Simulation summary

Within r2SCAN, Pd<sub>2</sub>As<sub>2</sub>O<sub>7</sub> (C2/m) is found to have a nearest-neighbour As–O distance of 1.67 angstrom and a nearest-neighbour Pd–O distance of 1.98 angstrom.

intermetallic V<sub>2</sub>Co<sub>3</sub>Al (Cmmm) was studied in r2SCAN, where its ΔE<sub>f</sub> equals -0.29 eV per atom.

Within r²SCAN+rVV10, intermetallic La<sub>2</sub>FeCo (R3m) is found to have an unscreened Drude ħω_p of 2.94 eV, an unscreened plasma energy (minimum over polarisation directions) of 2.49 eV, a lowest volume plasmon energy E<sub>p</sub> of 10.52 eV, a percentage of solar radiation absorbed by an opaque slab of 44 %, a T<sub>lum</sub> (film thickness 10 nm) of 21 % and a spectral extent of optical hyperbolicity of 0.00 eV.

intermetallic VRhPt (Cmcm) was studied in r2SCAN, where its bulk modulus equals 268 GPa.